Computed values

HSE06 gives migration of the P interstitial in zinc blende BN (charge state -1) (remark: The r2SCAN search in the smaller supercell gave a path whose top lies 0.3 eV above this path's highest saddle in that same cell) a migration barrier (in all three dimensions) of 5.74 eV.
r²SCAN gives a (100) slab of BaBiBS4 (space group C2/m) (outermost layer S, subsurface Bi, from the bulk band edges) an electron affinity of 3.20 eV.
HSE06 gives the Ca-F pair (Ca(Zr)–F(O)) in monoclinic ZrO2 (remark: shallow levels aren't counted) a lowest stable charge of -1 e.
HSE06 predicts that a (0001) slab of ZrP2Se6 (space group R3) (outermost layer 3 Se, subsurface P, from the bulk band edges) has an electron affinity of 4.32 eV.